DFT results

β-Si3N4 in P63/m, complex of antisite Si on the N sublattice and a Mg-for-Si substitution (SiN–MgSi), on the N site with 3 Si neighbours at a mean 1.74 Å, net spin 0 μB at charge -1 and 1 μB at charge -2, in a metastable form at charge -1 by HSE06 -> mass-weighted atomic displacement between the relaxed -1 and -2 charge states 3.26 amu^½ Å, largest atomic displacement between the -1 and -2 charge states 0.49 Å
TiC in Fm-3m, Cl trapped at a vacancy of Ti, Cl next to 5 Ti and 6 C, host C displaced off the lattice sites, including the vacancy's formation, Cl taken from HCl with release of H2, removed Ti referred to the pure element by RPBE on rescaled r²SCAN geometries (remark: not checked against measurements) -> heat of solution without zero-point correction 6.49 eV, impurity solution energy after r2SCAN zero-point correction 6.51 eV
step RuO4* → RuO3* + O* on O-precovered CsCl-type RuSi(110) (Ru/Si termination, 12.3 O nm⁻²), 0.97 nm² cell by RPBE//rev-vdW-DF2 (remark: the surface itself rearranges; the layer rearranges into a higher form than its reference, and a lower one may exist; an adsorbed state may be short-lived; the layer has a lower arrangement that the search missed; the barrier may be too high, as the path starts above the reactants' lowest state; the search may have missed a lower arrangement of the layer; may include a further rebuilding of the surface; an earlier saddle may be higher) -> energy barrier for the surface reaction from the adsorbed initial state 0.60 eV
HfZrO4 in Pc, Al on Zr's site next to W on Hf's site, polar orthorhombic phase, Hf and Zr in alternate (001) planes, charge -3, spin 1, about C1 symmetry, nucleus: O with 1 Al at 1.83 Å, 1 W at 2.09 Å and 1 Zr at 2.12 Å, 2.09 Å from the atom with the most spin by r²SCAN on HSE06 geometries (remark: in a test radical the isotropic part was over 25% off the all-electron value) -> ¹⁷O isotropic hyperfine coupling constant -9.95 MHz, anisotropic ¹⁷O hyperfine coupling constant b (A∥ = a + 2b) -4.40 MHz
cristobalite-like GeSe2 in I-42d, F-for-Se substitution (FSe) by HSE06 -> distance between F and its nearest neighbor Ge in the -3 charge state 1.76 Å, F displacement from the ideal lattice site, charge state -3 1.15 Å
amorphous In-Ga-Zn-O (In:Ga:Zn = 1:3:2), In atom (bonded to 6 O at 2.07 to 2.32 Å), defect-free, quenched sample 8 by LAK on r²SCAN geometries (remark: such values missed their lab check, which had only other elements; a learned potential made the glass) -> nuclear quadrupole interaction constant C_Q(¹¹⁵In) -193 MHz
single interstitial Zr atom in a-TiB2, relaxed from the largest voids, mean over sites by r2SCAN (remark: this method missed its lab check; a learned potential made the glass; single hops understate the barrier to diffusion) -> activation energy of the lowest-barrier elementary jump 3.27 eV
corundum (Al2O3), complex of a Hf-for-Al substitution and a Ge-for-Al substitution (HfAl–GeAl), in its lowest form at each charge by HSE06 (remark: the supercell may bias an open shell's anisotropy; not checked against measurements) -> variation in defect formation energy with Fermi level at the top of the valence band, charge state -1, isotropic volume change of -1.5% 572 meV, variation in defect formation energy with Fermi level at the top of the valence band, charge state -1, isotropic volume change of +1.5% -558 meV, strain-induced shift in formation energy under +2% in-plane biaxial strain on (001), q = -1, E_F = E_VBM -1696 meV, formation energy change ΔE_form at the VBM for defect charge -1 (uniaxial stress ∥ [100], -1% strain) 262 meV, formation energy change ΔE_form at the VBM for defect charge -1 (uniaxial stress ∥ [100], +1% strain) -307 meV
selenium grain-boundary diffusion along the CSL Σ5 (210)[001] symmetric tilt boundary in face-centred cubic silver by r2SCAN (remark: this method missed its lab check) -> E_m of the substitutional Se–Ag vacancy pair along [001] 0.61 eV
F at the (11-23)[1-100] symmetric tilt grain boundary in hcp Ru, substituting for Ru, 3.63 solute atoms per nm² by r2SCAN (remark: the solute changed the boundary's structure) -> minimum F-Ru distance 2.19 Å, Bader charge of the F solute -0.72 e, additional expansion perpendicular to the boundary plane vs. the clean boundary -0.17 Å
interstitial H2 molecule in amorphous In-Ga-Zn oxide (In:Ga:Zn = 5:1:3), mean over sites beside voids by HISS + transition-state theory with r²SCAN prefactors (remark: a learned potential made the glass; not checked against measurements) -> decimal logarithm of the lowest-barrier H2 hopping rate per second at 100 °C, charge 0 -2.7, decimal logarithm of the lowest-barrier H2 hopping rate per second at 250 °C, charge 0 1.6, decimal logarithm of the lowest-barrier H2 hopping rate per second at 400 °C, charge 0 4.0
Ti2CN in I41/amd, Vac_{Ti}-mediated Ca_{Ti} diffusion, an ordered alloy by RPBE on r²SCAN geometries (remark: not checked against measurements; activation energies built on it missed their lab check) -> 3D migration barrier 4.09 eV, highest transition-state energy among the impurity hops, referenced to the ground-state impurity–vacancy complex 3.34 eV
rutile SnO2 in P42/mnm, Os on Sn's site, charge +3, spin 1/2, about D2h symmetry by HSE06 -> total oxygen spin population 0.28 electrons, total osmium spin population 0.67 electrons, total tin spin population 0.05 electrons
gallium zinc oxide (amorphous, 1 Ga per 5 Zn), Zn atom (bonded to 3 O; 3.47 Å from the defect) at interstitial H (charge -1; as H on metal; nearest metals Zn at 1.7 Å, Zn at 1.8 Å, Zn at 2.8 Å, Zn at 3.3 Å and Zn at 3.4 Å) by HSE06 on r²SCAN geometries (remark: such values missed their lab check; a learned potential made the glass; usually not the lowest form at this charge) -> C_Q(⁶⁷Zn) 48.8 MHz
diamond (C), substitutional Re atom (ReC), net spin 2 μB at charge +1 and 1 μB at charge 0 by HSE06 (remark: such energies were too low in their lab check) -> vertical photoluminescence energy for electron capture at charge +1 3.71 eV, optical ionization energy (vertical) for electron detrapping from charge 0 3.78 eV, vertical optical emission energy, defect to valence band, charge 0 before capture 1.51 eV, vertical valence-band-to-defect transition energy, initial charge +1 1.59 eV
reaction Pt(CH3)2(cod)(g) + CH3CH2OH(g) → Pt(s) + cod(g) + CH3CHO(g) + 2 CH4(g), cod: 1,5-cyclooctadiene by rev-vdW-DF2 (remark: this method missed its lab check, putting depositions too far uphill) -> electronic reaction energy ΔE_r -0.85 eV, Gibbs reaction energy at 200 °C, all gases at 1 bar each -2.43 eV, Gibbs reaction energy at 300 °C, all gases at 1 bar each -2.72 eV, Gibbs reaction energy at 400 °C, all gases at 1 bar each -3.01 eV
the reaction cyclo[C(CH3)(NCH3)N(CH3)SiH]* → cyclo[C(CH3)(NCH3)N(CH3)Si]* + H* on Ni/Si-terminated NiSi(010) (axes b < a < c) by optB88-vdW//rev-vdW-DF2 (remark: not checked against measurements; a bond is so stretched that an adsorbate may be little more than its pieces) -> reaction energy with each species adsorbed separately -0.13 eV
rutile TiO2, vacant Ti site (VTi), net spin 1 μB at charge -1 and 0 μB at charge -2, in a metastable form at charge -2 by HSE06 (remark: one charge is never the lowest (negative U); depends on the cell's size; the host also self-traps holes; such barriers missed their lab check, and real ones can be far lower) -> ΔE_b for h⁺ capture (Marcus), initial charge state -2 0.00 eV
product-side complex on the gas-phase ligand-exchange pathway from RhCl(PF3)2 + Al(C2H5)3 to Rh(C2H5)(PF3)2 + Al(C2H5)2Cl, singlet by ωB97M-V//ωB97X-D3(BJ) (remark: not checked against measurements) -> enthalpy at 298 K with respect to the infinitely separated reactants -198.0 kJ/mol
unsupported 6-cation-layer (001) slab cleaved from ferroelectric o-ZrO2 (Pca21), polar axis c, 1×2 cell, with 2 × (OH⁻ added on the positive face and H⁺ added on the negative face), doped with 1 Sn for Zr per 53 Å² cell, dopants in the outermost cation layer at the polarization's negative face by one-shot HSE06 on r²SCAN+rVV10 orbitals and geometries (remark: not checked against measurements) -> solution energy (taking up rutile SnO2 and giving off monoclinic ZrO2) 0.237 eV per Sn
ZnO (wurtzite), Ca content 25% of cation sites, (0001) film at -2% biaxial strain, one quasi-random Zn36Ca12O48 cell, single domain by r²SCAN+rVV10 (remark: not checked against measurements) -> piezoelectric stress coefficient e33 1.46 C/m², piezoelectric stress coefficient e31 -0.70 C/m², piezoelectric stress coefficient e15 -0.58 C/m², thin-film piezoelectric stress constant e31,f (clamped) -1.64 C/m²
tetragonal SrTiO3, Cu-for-Ti substitution (CuTi), net spin 2 μB at charge -1 and 1 μB at charge -2 by HSE06 (remark: depends on the cell's size; may include a distortion of the host itself; from an extrapolated curve; such barriers missed their lab check, and real ones can be far lower) -> classical thermal barrier for electron capture from the 1D configuration-coordinate model, starting charge state -1 0.30 eV
amorphous In-Ga-Zn-O (In:Ga:Zn = 5:1:6), O atom (bonded to 2 In and 1 Zn; to 3 In and 1 Zn without the defect; 2.84 Å from the defect) at an O vacancy (charge +2; the missing O was bonded to 1 In and 2 Zn; nearest metals In at 2.2 Å, Zn at 2.7 Å, Zn at 2.8 Å, Zn at 2.8 Å and Zn at 3.0 Å) by r2SCAN (remark: such values missed their lab check; a learned potential made the glass; includes a lasting rearrangement of the glass) -> oxygen-17 quadrupolar coupling C_Q 2.78 MHz, EFG asymmetry parameter η 0.11
monoclinic HfO2 in P21/c, Sn on Hf's site next to Ti on Hf's site, charge +1, spin 1/2, about C1 symmetry, nucleus: Ti with 7 O at 1.89 to 2.24 Å, part of the defect, 2.06 Å from the atom with the most spin by r²SCAN on HSE06 geometries (remark: transition-metal guests' couplings missed their lab check; the orbital term is left out, and may be large; in a test radical the isotropic part was over 25% off the all-electron value) -> ⁴⁷Ti anisotropic hyperfine coupling b (A∥ = a + 2b) -0.26 MHz